{"compound": "CdIn2GeSbAs3", "space_group": "Cm", "method": "PBEsol", "average distance d_avg from As to the 4 nearest atoms [Å]": 2.599, "average distance d_avg from Sb to the 4 nearest atoms [Å]": 2.745}
{"compound": "Ba3As5PN8O6", "space_group": "P1", "method": "HSE06", "average distance d_avg from As to the 4 nearest atoms [Å]": 1.756}
{"compound": "AgGeSiAsP2", "space_group": "P1", "method": "PBEsol", "average distance d_avg from As to the 4 nearest atoms [Å]": 2.458}
{"compound": "Ir4Sb3AsTe4", "space_group": "Cm", "method": "PBEsol", "average distance d_avg from As to the 4 nearest atoms [Å]": 2.588, "average distance d_avg from Sb to the 4 nearest atoms [Å]": 2.672}